Computed values

[PBEsol+D3(BJ)-ATM] Hf3S8Sn in P2, no. 3: cell volume per atom = 21.0 A^3/atom
[rMS-RPBEl] CuLa2P2Pt in P-6m2, no. 187: ΔEf = -1.19 eV per atom
[r2SCAN meta-GGA] MgPb3Se6Sn2 in P3m1, no. 156: cell volume per atom = 27.3 A^3/atom
[r2SCAN meta-GGA] Dion–Jacobson layered perovskite CsNb3O10Sr2: ΔEf = -3.07 eV per atom
[r2SCAN meta-GGA] CdO4Sc2 in R3m, no. 160, lattice fixed to that of Sc2ZnO4 (remark: without LO-TO splitting): highest Γ-point phonon frequency = 713 cm^-1
[DFT (PBEsol)] Zn2Si2P2SbAs in C2: cell volume per atom = 21.2 A^3/atom
[DFT (PBEsol)] Hf3InIr6Mg2 in Immm, no. 71: near-Fermi-level density of states (DOS, window half-width ≈ 0.4 eV) = 0.266 states/eV per atom
[HSE12s] Na2PSe4Tl in I-42m, no. 121, at 2 GPa: cell volume per atom = 26.5 A^3/atom